Q: What does r2SCAN+rVV10 give for FeNi (space group Pm-3m, No. 221) (remark: doubtful: it includes the strain energy of another functional's geometry)?
A: The energy relative to the P42/mmc structure is 125.8 meV/atom.